Calculated properties

crystal & case & functional & remark & result \\
\hline
bare alpha-Al$_2$O$_3$ (0001) & surface Al atom (bonded to 3 O, and to I of the adsorbate; 0.4 Å above the adsorbate-free surface's top heavy atom; one of 3 alike) beside reacted HfI4 (split into HfI3 (on Al and O) and I (on Al)), coverage 0.73 per nm² & r2SCAN ΔSCF on r2SCAN+rVV10 geometries & its lab check passed, but had no case like this; other products may be lower & XPS chemical shift of Al 2p3/2 from the substrate component 0.36 eV; Al 2p3/2 initial-state shift vs. the substrate line 0.37 eV; ΔBE_final(Al 2p3/2) vs. substrate peak -0.01 eV \\
bare NiAl(110) & surface Al atom (bonded to 6 Ni and 4 Al, and to Cl of the adsorbate; level with the adsorbate-free surface's top heavy atom) beside reacted SiMeCl3 (split into CH3Cl2Si (on Ni) and Cl (on Al and Ni)), coverage 1.08 per nm² & PBEsol ΔSCF on r2SCAN+rVV10 geometries & its lab check passed, but had no case like this; other products may be lower & XPS chemical shift of Al 2p3/2 from the substrate component 0.49 eV \\
clean AlN(10-10) & surface Al atom (bonded to 3 N, and to Cl of the adsorbate; level with the adsorbate-free surface's top heavy atom; Al-N 1.84 to 1.91 Å, Al-adsorbate Cl 2.29 Å; one of 2 alike) beside intact adsorbed HfCl4, coverage 1.08 per nm² & PBEsol ΔSCF on r2SCAN+rVV10 geometries & its lab check passed, but had no case like this & XPS chemical shift of Al 2p3/2 from the substrate component 1.16 eV \\
amorphous SiO2 with 4.1 OH per nm² & Al atom (bonded to 3 Cl, and to O of the surface) of intact adsorbed AlCl3, coverage 0.69 per nm² & HSE06 ΔSCF on r2SCAN+rVV10 geometries & not checked against measurements; one small patch, and a learned potential made the glass; the surface is metastable, as it has a lower form & Al 2p3/2 XPS peak shift in binding energy, referenced to Al with 3 bonded Cl neighbours in AlCl$_3$ vapour -1.54 eV \\
OH-terminated m-HfO$_2$(-111) (terminal OH: 2.3 nm⁻², bridging OH: 2.3 nm⁻²) & Al atom (in C4H10Al; bonded to 2 C, and to 2 O of the surface) of the adsorbed product of the step O-H* + AlEt3 → O-AlEt2* + C2H6, coverage 0.76 per nm² & PBEsol ΔSCF on r2SCAN+rVV10 geometries & not checked against measurements; the product may have lower forms & Al 2p3/2 binding energy shift with respect to Al bound to 3 C in gas-phase triethylaluminum -1.23 eV \\
clean Rh(111) surface & Al atom (bonded to C and Cl, and to 3 Rh of the surface) of intact adsorbed AlMe2Cl, coverage 1.01 per nm² & RPBE ΔSCF on r2SCAN+rVV10 geometries & not checked against measurements; partly dissociated, with a bond stretched by over 18%; at best metastable, as a reacted form is lower & ΔE$_B$(Al 2p3/2) relative to Al bound to 2 C and Cl in gaseous Me2AlCl, after adding the work function Φ of the adsorbate-free surface -2.53 eV \\
clean RuAl(110) & surface Al atom (bonded to 6 Ru and 4 Al, and to Br of the adsorbate; 0.1 Å below the adsorbate-free surface's top heavy atom; one of 2 alike) beside reacted SiBr4 (split into BrSi (on Ru), 2 × Br (on Al and Ru) and Br (on Ru)), coverage 1.00 per nm² & r2SCAN ΔSCF on r2SCAN+rVV10 geometries & its lab check passed, but had no case like this; other products may be lower & XPS chemical shift of Al 2p3/2 from the substrate component 0.71 eV; Al 2p3/2 initial-state shift vs. the substrate line 0.86 eV; ΔBE_final(Al 2p3/2) vs. substrate peak -0.15 eV \\
Mo(110) slab with a p(2×1) array of O adatoms in threefold-coordinated hollows (½ monolayer) & Al atom (in C4H10AlO; bonded to O and C, and to 2 O of the surface) of reacted AlMe2(OiPr) (split into C4H10AlO (on Mo and O) and CH3 (on Mo)), coverage 0.89 per nm² & RPBE ΔSCF on r2SCAN+rVV10 geometries & not checked against measurements; other products may be lower & core-level Al 2p3/2 binding-energy shift (relative to Al bonded to O and 2 C in gaseous AlMe2(OiPr), after adding the adsorbate-free surface's work function) -0.35 eV \\
clean Ru(0001) surface & Al atom (bonded to 3 N, and to 3 Ru of the surface) of intact adsorbed Al(NMe2)3, coverage 0.99 per nm² & RPBE ΔSCF on r2SCAN+rVV10 geometries & not checked against measurements & core-level Al 2p3/2 binding-energy shift (relative to Al bonded to 3 N in gaseous Al(NMe2)3, after adding the adsorbate-free surface's work function) -0.37 eV \\